Formula  Functional  Remark  Energy relative to an adatom on the pristine sheet (at its deepest site) [eV]
one Re atom on free-standing graphene with a divacancy whose 4 rim atoms are replaced by O  rev-vdW-DF2 on r2SCAN+rVV10 geometries  the same calculation in r2SCAN+rVV10 missed its lab check; a lower state that displaces an atom of the sheet isn't counted  -2.52